Simulation summary

BEEF-vdW run on (11-20)-oriented Ta2RuCoSi2 surface in R-3m, #166, thickness t = 3.9 Å finished: electronic DOS in a window of about ±0.2 eV centered on the Fermi energy = 1.065 states/eV per atom
HSE run on (11-20)-oriented ordered Cd0.25Zn0.75Te surface in R3m, #160, thickness t = 4.4 Å finished: mean nearest-neighbour (NN) spacing = 2.605 angstrom, distance between the top and bottom atomic planes of the slab = 2.974 angstrom, separation of the closest pair of atoms = 2.577 angstrom
MACE-MPA-0+D3(BJ) (machine-learned potential) run on CaSnTeO6 in P312, #149 finished: enthalpy of formation = -2.1 eV atom⁻¹
HSE run on Pd2Sn4Sb in R-3m, #166, neutral Sn monovacancy (4-fold site), 28 atoms per supercell finished: electronic DOS in a window of about ±0.4 eV centered on the Fermi energy = 0.392 states/eV per atom